cubic YFe4P12 (space group Im-3)
functional: r2SCAN meta-GGA
formation enthalpy: -0.54 eV per atom